Simulation summary

| Formula | Symmetry | System | Method | Remark | Ionization energy [eV] |
|---|---|---|---|---|---|
| monoclinic SnSSe | P2_1/m | two-dimensional crystal, 3 layers | PBE+D3(BJ) | - | 5.99 |
| CsRbSnF6 | P3m1 | (11-20) surface, 12.4 Å film | PBEsol | - | 8.04 |
| (100) orthorhombic KLaHf2O6 surface | Imm2 | 8.8 Å film | PBE | doubtful: the cells may differ in a second way, such as a distortion that only some of them made, so their differences needn't come from the stated change | 6.10 |
| rhombohedral ordered In0.5Ga0.5Se | R3m | two-dimensional crystal, 2 layers | PBE+D3(BJ) | doubtful | 5.75 |
| orthorhombic SrCO3 (strontium carbonate) | Pnma | (110) face, 5.6 Å film | PBE | - | 5.83 |
| (010) monoclinic Li2AgBr3 surface | C2/m | 12.0 Å film | PBE+D3 | - | 5.92 |
| (010) monoclinic GeSiN2O surface | Cm | 4.5 Å film | PBE+D3 | - | 6.29 |
| CdSe (cadmium(II) selenide) | - | (10-10) thin film, about 15 Å thick | RPBE | - | 5.61 |
| rhombohedral ScSbSe2Te | R3m | two-dimensional crystal, 1 layer | r²SCAN | doubtful | 6.28 |
| (11-20) rhombohedral InGa2AlSb4 surface | R3m | 4.4 Å film | r²SCAN | - | 5.12 |
| HfSnS4 | - | (110) thin film, about 8 Å thick ({100} on the underlying cubic axes), with Se for the outermost S | LDA | - | 6.23 |
| InTe | P63/mmc | sheet, 2 layers | PBEsol+D3 | - | 4.87 |